Crystal	Space group	Case	Method	Remark	Result	experimental value
As3 Ga1 In4 Sb2	R3m	ε_biax = +0.5% in the (11-20) plane	r2SCAN meta-GGA	-	c-axis length 54.22 Å; mass density 5.486 g cm⁻³; nearest-neighbor distance averaged over all atoms 2.658 Å; minimum first-shell coordination distance d_min of In 2.638 Å; largest In–ligand distance in the first coordination shell 2.838 Å; out-of-plane strain normal to (11-20) -0.454 %	-
Ga1 Pt1 Zr1	P6_3/mmc	uniaxial strain ε = +1.5% along [11-20]	r2SCAN meta-GGA	-	c-axis length 5.964 Å; mass density 11.42 g cm⁻³; nearest-neighbor distance averaged over all atoms 2.696 Å; minimum first-shell coordination distance d_min of Pt 2.566 Å; largest Pt–ligand distance in the first coordination shell 2.594 Å; average lateral strain -0.513 %	-
Ge1 S3 Se3 Zr2	P3m1	ε_biax = +1.5% in the (10-10) plane	r2SCAN+rVV10	-	c-axis length 18.24 Å; mass density 4.575 g cm⁻³; nearest-neighbor distance averaged over all atoms 2.558 Å; minimum first-shell coordination distance d_min of Se 2.555 Å; largest Se–ligand distance in the first coordination shell 2.690 Å; out-of-plane strain normal to (10-10) -0.528 %	-
Au1 Cu2 Mg1	I4/mmm	-	r2SCAN meta-GGA	doubtful: two programs disagree under PBEsol	c-axis length 7.726 Å	-
Al3 Ru4 W1	I4/mmm	uniaxial strain ε = -1.5% along [100]	r2SCAN meta-GGA	-	c-axis length 12.09 Å; mass density 10.23 g cm⁻³; nearest-neighbor distance averaged over all atoms 2.579 Å; minimum first-shell coordination distance d_min of W 2.591 Å; largest W–ligand distance in the first coordination shell 2.623 Å; average lateral strain 0.422 %	-
N	P4_2/mnm	-	HSE06+D3	-	c-axis length 5.307 Å; mass density 1.106 g cm⁻³; nearest-neighbor distance averaged over all atoms 1.102 Å	N2 (solid): density 1.026 g/cm³ (solid nitrogen, cryogenic)
Mg1 Te1	R-3m	uniaxial strain ε = -2% along [11-20]	r2SCAN+D3(BJ)	-	c-axis length 21.36 Å; mass density 3.873 g cm⁻³; nearest-neighbor distance averaged over all atoms 2.770 Å; minimum first-shell coordination distance d_min of Mg 2.770 Å; largest Mg–ligand distance in the first coordination shell 2.884 Å; average lateral strain 0.665 %	unstrained Mg1 Te1 (wurtzite, P63mc): density 3.85 g/cm³
CdI2-type SnSe2	-	uniaxial strain ε = +1% along [0001]	r2SCAN+D3(BJ)	doubtful: two programs disagree under rev-vdW-DF2	c-axis length 6.284 Å	unstrained SnSe2 (CdI2 type (C6), P-3m1): c = 6.137 Å
Pd4 S1	P-42_1c	uniaxial strain ε = +2.4% along [100]	r2SCAN meta-GGA	-	c-axis length 5.556 Å; mass density 10.13 g cm⁻³; nearest-neighbor distance averaged over all atoms 2.360 Å; minimum first-shell coordination distance d_min of S 2.348 Å; largest S–ligand distance in the first coordination shell 2.496 Å; average lateral strain -0.826 %	unstrained Pd4 S1 (P-421c): density 10.27 g/cm³ (single crystal, 298 K); unstrained Pd4 S1 (tetragonal, Pd4Se type, P-421c): a = 5.115, c = 5.59 Å
Ca1 Li2 Na2 P2	R-3m	uniaxial strain ε = -0.8% along [1-100]	r2SCAN meta-GGA	-	c-axis length 24.58 Å; mass density 1.979 g cm⁻³; nearest-neighbor distance averaged over all atoms 2.712 Å; minimum first-shell coordination distance d_min of P 2.514 Å; largest P–ligand distance in the first coordination shell 2.533 Å; average lateral strain 0.181 %	-
Ge1 S2	P6_3/mmc	-	r2SCAN+D3(BJ)	doubtful	c-axis length 11.28 Å	-
wurtzite AlN	P6_3mc	ε_biax = -3.6% in the (10-10) plane	r2SCAN meta-GGA	-	c-axis length 4.796 Å; mass density 3.446 g cm⁻³; nearest-neighbor distance averaged over all atoms 1.856 Å; minimum first-shell coordination distance d_min of N 1.856 Å; largest N–ligand distance in the first coordination shell 1.871 Å; out-of-plane strain normal to (10-10) 2.338 %	unstrained AlN (P63mc): density 3.3 g/cm³ (ceramic, AlN > 97%); unstrained AlN (hcp, P63mc): a = 3.11, c = 4.975 Å